{"compound": "reaction cyclo[C(CH2CH3)CH2CHCHCHCH]* → PhEt* + H* on Mo(110)", "system": "PhEt: ethylbenzene", "method": "rev-vdW-DF2", "remark": "this method missed its lab check", "transition-state energy relative to the adsorbed reactant [eV]": 0.07}
{"compound": "the reaction Ru(chd)(CO)3* → Ru(chd)(CO)2* + CO* on Ru(0001)", "system": "chd: 1,3-cyclohexadiene", "method": "rev-vdW-DF2", "remark": "this method missed its lab check", "transition-state energy relative to the adsorbed reactant [eV]": 0.20, "ETS relative to the gas-phase reactant [eV]": -3.53}